Simulation summary

Formula; Space group; System; Theory; Remark; Result
BaLaNi4In4(100) surface; P2/m, No. 10; spin-unpolarized; PBEsol; -; work function 2.10 eV
Nb4W4CuHg(001) surface; C2/m, No. 12; -; r2SCAN; -; surface energy 0.31 J/m²
Mg3Cr2F12; P-42_1m, No. 113; -; HSE06; -; calculated smallest direct gap 5.31 eV
NaNi34Zn23GaGe5; Cmmm; -; r2SCAN; -; E_f -0.21 eV atom⁻¹
Sr8Ti7GeO24; Pm-3m; -; r2SCAN; -; "density 5.25 g/cm^3; E_coh 6.31 eV atom⁻¹"
Bi2Ge2S5(0001) surface; P-3m1, No. 164; -; band alignment in G0W0 (on r2SCAN's bands); the crystal distorts in a learned potential; "ionisation potential of the most stable crystal face from one-shot GW 6.27 eV; E_vac − E_CBM (G_0W_0) 5.26 eV"
Th6Zr21C26; Fm-3m, No. 225; -; PBEsol; -; "modulus of rigidity 135 GPa; Young modulus 328 GPa"
YbTi8O6; P2/m, No. 10; -; r2SCAN; -; "density 5.65 g/cm^3; energy above the convex hull of competing phases 51 meV/atom; E_coh 6.09 eV atom⁻¹; DOS at EF 0.48 per eV per atom"